DFT results

amorphous In-Ga-Sn-Zn oxide (In:Ga:Sn:Zn = 2:1:1:2) by DFT (r2SCAN) (remark: a learned potential made the glass; not checked against measurements) -> fraction of 4-fold coordinated In atoms 2 %, fraction of 5-fold coordinated In atoms 34 %, fraction of 6-fold coordinated In atoms 58 %, fraction of 7-fold coordinated In atoms 6 %
amorphous ternary In-Zn-O oxide, In:Zn = 2:1 by atom count by DFT (r2SCAN) (remark: a learned potential made the glass) -> fraction of 4-fold coordinated In atoms 4 %, fraction of 5-fold coordinated In atoms 44 %, fraction of 6-fold coordinated In atoms 51 %, fraction of 7-fold coordinated In atoms 0 %
amorphous In-Si oxide (In:Si = 5:1) by DFT (r2SCAN) (remark: a learned potential made the glass; not checked against measurements) -> fraction of 4-fold coordinated In atoms 2 %, fraction of 5-fold coordinated In atoms 39 %, fraction of 6-fold coordinated In atoms 57 %, fraction of 7-fold coordinated In atoms 2 %
amorphous quaternary In-Ga-Zn-O oxide, In:Ga:Zn = 10:1:1 by atom count by DFT (r2SCAN) (remark: a learned potential made the glass) -> fraction of 4-fold coordinated In atoms 2 %, fraction of 5-fold coordinated In atoms 47 %, fraction of 6-fold coordinated In atoms 49 %, fraction of 7-fold coordinated In atoms 2 %